Computed values

According to HSE06, Ti_Al-Ca_Al in aluminium nitride (charge -1, spin 1/2, about Cs symmetry, nucleus: N with 2 Al at 1.84 Å, 1 Ti at 1.90 Å and 1 Ca at 2.26 Å, 1.9 Å from the atom with the most spin) has an a_iso(¹⁴N) of -3.83 MHz, a nitrogen-14 anisotropic hyperfine parameter (A∥ − a)/2 of -0.71 MHz, a CQ(¹⁴N) of 0.60 MHz, a quadrupole asymmetry parameter of 0.53, a net spin within the atom's Voronoi cell of -0.005 electrons and a s-orbital spin population in the atom's PAW sphere of -0.002 electrons.